Calculated properties

Calculations on Ba3MgZn2Cu6 [C2/m] with r2SCAN+SOC (remark: doubtful: it includes the strain energy of another functional's geometry) yield a ΔH_mix relative to BaMgCu₂ (R3̄m) and BaZnCu₂ (R3̄m) of 5.838 meV/atom.